gaseous BrF5, name: bromine pentafluoride | G0W0@ωB97X-D3(BJ)//ωB97X-D3(BJ) | ionization energy of occupied level 1, counted from the highest, degenerate levels grouped 13.6 eV | ionization energy of occupied level 2, counted from the highest, degenerate levels grouped 15.2 eV | ionization energy of occupied level 3, counted from the highest, degenerate levels grouped 15.6 eV | ionization energy of occupied level 4, counted from the highest, degenerate levels grouped 16.0 eV | ionization energy of occupied level 5, counted from the highest, degenerate levels grouped 16.5 eV | ionization energy of occupied level 6, counted from the highest, degenerate levels grouped 17.8 eV
gaseous ZnH(CF3), name: hydrido(trifluoromethyl)zinc | G0W0@ωB97X-D3(BJ)//ωB97X-D3(BJ) | ionization energy of occupied level 1, counted from the highest, degenerate levels grouped 11.2 eV
gaseous SiF3(dmae), name: (2-dimethylaminoethoxy)trifluorosilane | G0W0@ωB97X-D3(BJ)//ωB97X-D3(BJ) | ionization energy of occupied level 1, counted from the highest, degenerate levels grouped 10.9 eV | ionization energy of occupied level 2, counted from the highest, degenerate levels grouped 11.5 eV | ionization energy of occupied level 3, counted from the highest, degenerate levels grouped 12.1 eV | ionization energy of occupied level 4, counted from the highest, degenerate levels grouped 13.8 eV | ionization energy of occupied level 5, counted from the highest, degenerate levels grouped 13.9 eV | ionization energy of occupied level 6, counted from the highest, degenerate levels grouped 13.9 eV
gaseous Mg(allyl), name: (allyl)magnesium | G0W0@ωB97X-D3(BJ)//ωB97X-D3(BJ) (remark: not checked against measurements) | ionization energy of occupied level 1, counted from the highest, degenerate levels grouped 7.0 eV | ionization energy of occupied level 2, counted from the highest, degenerate levels grouped 7.7 eV | ionization energy of occupied level 3, counted from the highest, degenerate levels grouped 11.7 eV | ionization energy of occupied level 4, counted from the highest, degenerate levels grouped 12.0 eV | ionization energy of occupied level 5, counted from the highest, degenerate levels grouped 12.8 eV | ionization energy of occupied level 6, counted from the highest, degenerate levels grouped 13.3 eV
gaseous SnMe3(Me-amd), name: (N,N'-dimethylacetamidinato)trimethyltin | G0W0@ωB97X-D3(BJ)//ωB97X-D3(BJ) | ionization energy of occupied level 1, counted from the highest, degenerate levels grouped 7.8 eV
gaseous SbH2(SiH3), name: dihydrido(silyl)antimony | G0W0@ωB97X-D3(BJ)//ωB97X-D3(BJ) | ionization energy of occupied level 1, counted from the highest, degenerate levels grouped 9.3 eV
gaseous Pt(CO)3(PMe3), name: tricarbonyl(trimethylphosphine)platinum | G0W0@ωB97X-D3(BJ)//ωB97X-D3(BJ) (remark: not checked against measurements) | ionization energy of occupied level 1, counted from the highest, degenerate levels grouped 7.6 eV | ionization energy of occupied level 2, counted from the highest, degenerate levels grouped 8.4 eV | ionization energy of occupied level 3, counted from the highest, degenerate levels grouped 10.4 eV | ionization energy of occupied level 4, counted from the highest, degenerate levels grouped 12.0 eV | ionization energy of occupied level 5, counted from the highest, degenerate levels grouped 12.4 eV | ionization energy of occupied level 6, counted from the highest, degenerate levels grouped 14.2 eV
gaseous Mo(C4H6)(CO)3, name: (butadiene)tricarbonylmolybdenum | G0W0@ωB97X-D3(BJ)//ωB97X-D3(BJ) (remark: not checked against measurements) | ionization energy of occupied level 1, counted from the highest, degenerate levels grouped 7.6 eV | ionization energy of occupied level 2, counted from the highest, degenerate levels grouped 8.2 eV | ionization energy of occupied level 3, counted from the highest, degenerate levels grouped 10.3 eV | ionization energy of occupied level 4, counted from the highest, degenerate levels grouped 12.0 eV | ionization energy of occupied level 5, counted from the highest, degenerate levels grouped 13.4 eV | ionization energy of occupied level 6, counted from the highest, degenerate levels grouped 14.0 eV
gaseous Nb(O)Me2, name: dimethyloxoniobium | G0W0@ωB97X-D3(BJ)//ωB97X-D3(BJ) (remark: not checked against measurements) | ionization energy of occupied level 1, counted from the highest, degenerate levels grouped 7.7 eV | ionization energy of occupied level 2, counted from the highest, degenerate levels grouped 10.0 eV | ionization energy of occupied level 3, counted from the highest, degenerate levels grouped 10.4 eV | ionization energy of occupied level 4, counted from the highest, degenerate levels grouped 12.1 eV | ionization energy of occupied level 5, counted from the highest, degenerate levels grouped 12.1 eV | ionization energy of occupied level 6, counted from the highest, degenerate levels grouped 12.2 eV
gaseous (SiH3)2O, name: disiloxane | G0W0@ωB97X-D3(BJ)//ωB97X-D3(BJ) | ionization energy of occupied level 1, counted from the highest, degenerate levels grouped 11.7 eV | ionization energy of occupied level 2, counted from the highest, degenerate levels grouped 12.9 eV | ionization energy of occupied level 3, counted from the highest, degenerate levels grouped 14.7 eV | ionization energy of occupied level 4, counted from the highest, degenerate levels grouped 15.2 eV | ionization energy of occupied level 5, counted from the highest, degenerate levels grouped 17.6 eV | ionization energy of occupied level 6, counted from the highest, degenerate levels grouped 19.8 eV
gaseous SnMe3(NEt2), name: (diethylamido)trimethyltin | G0W0@ωB97X-D3(BJ)//ωB97X-D3(BJ) | ionization energy of occupied level 1, counted from the highest, degenerate levels grouped 7.8 eV
gaseous GaCl2(NMe3), name: dichloro(trimethylamine)gallium | G0W0@ωB97X-D3(BJ)//ωB97X-D3(BJ) (remark: not checked against measurements) | ionization energy of occupied level 1, counted from the highest, degenerate levels grouped 7.7 eV | ionization energy of occupied level 2, counted from the highest, degenerate levels grouped 10.7 eV | ionization energy of occupied level 3, counted from the highest, degenerate levels grouped 10.9 eV | ionization energy of occupied level 4, counted from the highest, degenerate levels grouped 10.9 eV | ionization energy of occupied level 5, counted from the highest, degenerate levels grouped 11.2 eV | ionization energy of occupied level 6, counted from the highest, degenerate levels grouped 11.4 eV
gaseous YBr, name: yttrium monobromide | G0W0@ωB97X-D3(BJ)//ωB97X-D3(BJ) (remark: not checked against measurements) | ionization energy of occupied level 1, counted from the highest, degenerate levels grouped 6.4 eV | ionization energy of occupied level 2, counted from the highest, degenerate levels grouped 10.8 eV | ionization energy of occupied level 3, counted from the highest, degenerate levels grouped 11.5 eV | ionization energy of occupied level 4, counted from the highest, degenerate levels grouped 23.2 eV | ionization energy of occupied level 5, counted from the highest, degenerate levels grouped 34.2 eV
gaseous TiOBr2, name: dibromooxotitanium | G0W0@ωB97X-D3(BJ)//ωB97X-D3(BJ) (remark: not checked against measurements) | ionization energy of occupied level 1, counted from the highest, degenerate levels grouped 11.0 eV | ionization energy of occupied level 2, counted from the highest, degenerate levels grouped 11.4 eV | ionization energy of occupied level 3, counted from the highest, degenerate levels grouped 11.5 eV | ionization energy of occupied level 4, counted from the highest, degenerate levels grouped 11.9 eV | ionization energy of occupied level 5, counted from the highest, degenerate levels grouped 12.8 eV | ionization energy of occupied level 6, counted from the highest, degenerate levels grouped 13.5 eV
gaseous SiF3(OMe), name: trifluoro(methoxy)silane | G0W0@ωB97X-D3(BJ)//ωB97X-D3(BJ) | ionization energy of occupied level 1, counted from the highest, degenerate levels grouped 12.5 eV | ionization energy of occupied level 2, counted from the highest, degenerate levels grouped 13.0 eV | ionization energy of occupied level 3, counted from the highest, degenerate levels grouped 15.8 eV | ionization energy of occupied level 4, counted from the highest, degenerate levels grouped 16.0 eV | ionization energy of occupied level 5, counted from the highest, degenerate levels grouped 16.8 eV | ionization energy of occupied level 6, counted from the highest, degenerate levels grouped 16.9 eV
gaseous TaCl4(NHtBu), name: (tert-butylamido)tetrachlorotantalum | G0W0@ωB97X-D3(BJ)//ωB97X-D3(BJ) (remark: not checked against measurements) | ionization energy of occupied level 1, counted from the highest, degenerate levels grouped 10.2 eV | ionization energy of occupied level 2, counted from the highest, degenerate levels grouped 10.7 eV | ionization energy of occupied level 3, counted from the highest, degenerate levels grouped 11.3 eV | ionization energy of occupied level 4, counted from the highest, degenerate levels grouped 11.9 eV | ionization energy of occupied level 5, counted from the highest, degenerate levels grouped 12.3 eV | ionization energy of occupied level 6, counted from the highest, degenerate levels grouped 12.5 eV
gaseous RhF(NH2), name: amidofluororhodium | G0W0@ωB97X-D3(BJ)//ωB97X-D3(BJ) (remark: not checked against measurements; a ground state's spin is unsure) | ionization energy of occupied level 1, counted from the highest, degenerate levels grouped 9.5 eV | ionization energy of occupied level 2, counted from the highest, degenerate levels grouped 9.5 eV | ionization energy of occupied level 3, counted from the highest, degenerate levels grouped 9.8 eV | ionization energy of occupied level 4, counted from the highest, degenerate levels grouped 10.2 eV | ionization energy of occupied level 5, counted from the highest, degenerate levels grouped 11.1 eV | ionization energy of occupied level 6, counted from the highest, degenerate levels grouped 11.4 eV
gaseous GaMe(Me-amd), name: (N,N'-dimethylacetamidinato)(methyl)gallium | G0W0@ωB97X-D3(BJ)//ωB97X-D3(BJ) (remark: not checked against measurements) | ionization energy of occupied level 1, counted from the highest, degenerate levels grouped 6.5 eV | ionization energy of occupied level 2, counted from the highest, degenerate levels grouped 8.1 eV | ionization energy of occupied level 3, counted from the highest, degenerate levels grouped 9.4 eV | ionization energy of occupied level 4, counted from the highest, degenerate levels grouped 9.8 eV | ionization energy of occupied level 5, counted from the highest, degenerate levels grouped 10.9 eV | ionization energy of occupied level 6, counted from the highest, degenerate levels grouped 11.8 eV
gaseous Pt(PF3)2, name: bis(trifluorophosphine)platinum | G0W0@ωB97X-D3(BJ)//ωB97X-D3(BJ) (remark: not checked against measurements) | ionization energy of occupied level 1, counted from the highest, degenerate levels grouped 9.2 eV | ionization energy of occupied level 2, counted from the highest, degenerate levels grouped 9.3 eV | ionization energy of occupied level 3, counted from the highest, degenerate levels grouped 9.9 eV | ionization energy of occupied level 4, counted from the highest, degenerate levels grouped 10.5 eV | ionization energy of occupied level 5, counted from the highest, degenerate levels grouped 13.1 eV | ionization energy of occupied level 6, counted from the highest, degenerate levels grouped 15.3 eV
gaseous Al(NH2)2, name: diamidoaluminium | G0W0@ωB97X-D3(BJ)//ωB97X-D3(BJ) (remark: not checked against measurements) | ionization energy of occupied level 1, counted from the highest, degenerate levels grouped 8.0 eV | ionization energy of occupied level 2, counted from the highest, degenerate levels grouped 9.5 eV | ionization energy of occupied level 3, counted from the highest, degenerate levels grouped 10.3 eV | ionization energy of occupied level 4, counted from the highest, degenerate levels grouped 13.4 eV | ionization energy of occupied level 5, counted from the highest, degenerate levels grouped 15.0 eV | ionization energy of occupied level 6, counted from the highest, degenerate levels grouped 15.3 eV
gaseous Sn(OtBu)2, name: bis(tert-butoxo)tin | G0W0@ωB97X-D3(BJ)//ωB97X-D3(BJ) | ionization energy of occupied level 1, counted from the highest, degenerate levels grouped 9.1 eV
gaseous c-C4F6, name: hexafluorocyclobutene | G0W0@ωB97X-D3(BJ)//ωB97X-D3(BJ) | ionization energy of occupied level 1, counted from the highest, degenerate levels grouped 11.7 eV | ionization energy of occupied level 2, counted from the highest, degenerate levels grouped 12.7 eV | ionization energy of occupied level 3, counted from the highest, degenerate levels grouped 14.7 eV | ionization energy of occupied level 4, counted from the highest, degenerate levels grouped 15.4 eV | ionization energy of occupied level 5, counted from the highest, degenerate levels grouped 15.6 eV | ionization energy of occupied level 6, counted from the highest, degenerate levels grouped 16.1 eV
gaseous YEt2(OH), name: diethyl(hydroxo)yttrium | G0W0@ωB97X-D3(BJ)//ωB97X-D3(BJ) (remark: not checked against measurements) | ionization energy of occupied level 1, counted from the highest, degenerate levels grouped 7.9 eV | ionization energy of occupied level 2, counted from the highest, degenerate levels grouped 8.2 eV | ionization energy of occupied level 3, counted from the highest, degenerate levels grouped 10.9 eV | ionization energy of occupied level 4, counted from the highest, degenerate levels grouped 12.2 eV | ionization energy of occupied level 5, counted from the highest, degenerate levels grouped 12.8 eV | ionization energy of occupied level 6, counted from the highest, degenerate levels grouped 14.5 eV
gaseous Cu(nacnac)(CO), name: carbonyl(N,N'-dimethyl-2,4-pentanediiminato)copper | G0W0@ωB97X-D3(BJ)//ωB97X-D3(BJ) (remark: not checked against measurements) | ionization energy of occupied level 1, counted from the highest, degenerate levels grouped 6.9 eV | ionization energy of occupied level 2, counted from the highest, degenerate levels grouped 7.9 eV | ionization energy of occupied level 3, counted from the highest, degenerate levels grouped 9.0 eV | ionization energy of occupied level 4, counted from the highest, degenerate levels grouped 9.1 eV | ionization energy of occupied level 5, counted from the highest, degenerate levels grouped 9.4 eV | ionization energy of occupied level 6, counted from the highest, degenerate levels grouped 9.8 eV
gaseous GaBr3(py), name: tribromo(pyridine)gallium | G0W0@ωB97X-D3(BJ)//ωB97X-D3(BJ) | ionization energy of occupied level 1, counted from the highest, degenerate levels grouped 10.0 eV
gaseous H2O, name: water | G0W0@ωB97X-D3(BJ)//ωB97X-D3(BJ) | ionization energy of occupied level 1, counted from the highest, degenerate levels grouped 12.6 eV | ionization energy of occupied level 2, counted from the highest, degenerate levels grouped 14.8 eV | ionization energy of occupied level 3, counted from the highest, degenerate levels grouped 19.0 eV
gaseous CoMe(CO)2, name: dicarbonyl(methyl)cobalt | G0W0@ωB97X-D3(BJ)//ωB97X-D3(BJ) (remark: not checked against measurements) | ionization energy of occupied level 1, counted from the highest, degenerate levels grouped 8.1 eV | ionization energy of occupied level 2, counted from the highest, degenerate levels grouped 8.3 eV | ionization energy of occupied level 3, counted from the highest, degenerate levels grouped 8.6 eV | ionization energy of occupied level 4, counted from the highest, degenerate levels grouped 8.8 eV | ionization energy of occupied level 5, counted from the highest, degenerate levels grouped 9.5 eV | ionization energy of occupied level 6, counted from the highest, degenerate levels grouped 9.6 eV
gaseous TaCl4(OSiH3), name: tetrachloro(siloxo)tantalum | G0W0@ωB97X-D3(BJ)//ωB97X-D3(BJ) (remark: not checked against measurements) | ionization energy of occupied level 1, counted from the highest, degenerate levels grouped 11.1 eV | ionization energy of occupied level 2, counted from the highest, degenerate levels grouped 11.5 eV | ionization energy of occupied level 3, counted from the highest, degenerate levels grouped 11.6 eV | ionization energy of occupied level 4, counted from the highest, degenerate levels grouped 11.7 eV | ionization energy of occupied level 5, counted from the highest, degenerate levels grouped 12.3 eV | ionization energy of occupied level 6, counted from the highest, degenerate levels grouped 12.9 eV
gaseous Si(O)Me, name: methyloxosilicon | G0W0@ωB97X-D3(BJ)//ωB97X-D3(BJ) (remark: not checked against measurements) | ionization energy of occupied level 1, counted from the highest, degenerate levels grouped 9.2 eV | ionization energy of occupied level 2, counted from the highest, degenerate levels grouped 11.0 eV | ionization energy of occupied level 3, counted from the highest, degenerate levels grouped 11.5 eV | ionization energy of occupied level 4, counted from the highest, degenerate levels grouped 11.7 eV | ionization energy of occupied level 5, counted from the highest, degenerate levels grouped 12.1 eV | ionization energy of occupied level 6, counted from the highest, degenerate levels grouped 12.9 eV
gaseous [LiCl]2, name: lithium chloride dimer | G0W0@ωB97X-D3(BJ)//ωB97X-D3(BJ) | ionization energy of occupied level 1, counted from the highest, degenerate levels grouped 10.9 eV
gaseous Zr(GeH3)(NMe2)3, name: tris(dimethylamido)(germyl)zirconium | G0W0@ωB97X-D3(BJ)//ωB97X-D3(BJ) (remark: not checked against measurements) | ionization energy of occupied level 1, counted from the highest, degenerate levels grouped 8.1 eV | ionization energy of occupied level 2, counted from the highest, degenerate levels grouped 8.6 eV | ionization energy of occupied level 3, counted from the highest, degenerate levels grouped 10.7 eV | ionization energy of occupied level 4, counted from the highest, degenerate levels grouped 11.2 eV | ionization energy of occupied level 5, counted from the highest, degenerate levels grouped 13.2 eV | ionization energy of occupied level 6, counted from the highest, degenerate levels grouped 14.0 eV
gaseous VCp(OH), name: (cyclopentadienyl)(hydroxo)vanadium | G0W0@ωB97X-D3(BJ)//ωB97X-D3(BJ) (remark: not checked against measurements) | ionization energy of occupied level 1, counted from the highest, degenerate levels grouped 7.2 eV | ionization energy of occupied level 2, counted from the highest, degenerate levels grouped 7.4 eV | ionization energy of occupied level 3, counted from the highest, degenerate levels grouped 9.1 eV | ionization energy of occupied level 4, counted from the highest, degenerate levels grouped 9.3 eV | ionization energy of occupied level 5, counted from the highest, degenerate levels grouped 11.1 eV | ionization energy of occupied level 6, counted from the highest, degenerate levels grouped 13.3 eV